DFT results

Calculations on an O atom (bonded to 1 In, 1 Ga and 1 Zn; 3.71 Å from the defect) at an O vacancy holding one H (charge -1; as H on metal; the missing O was bonded to 2 In, 1 Ga and 1 Zn; nearest metals Zn at 2.1 Å, Ga at 2.2 Å, In at 2.6 Å, Ga at 3.2 Å and In at 3.2 Å) in amorphous InGaZnO4 of low density (4.75 g/cm³) with DFT-r2SCAN (remark: such values missed their lab check; a learned potential made the glass; it may ionize in a larger cell; metals trap two of the electrons, and in HSE06 such forms are almost never as stable as charge +1; includes a lasting rearrangement of the glass) yield a quadrupole coupling C_Q of ¹⁷O of 4.89 MHz and a field-gradient asymmetry η of 0.39.